orthorhombic B2 Nb1 W1 in Amm2, No. 38 | DFT-r2SCAN | avg. Bader charge (Nb): 1.25 e | avg. Bader charge (W): 0.60 e | avg. Bader charge (B): -0.92 e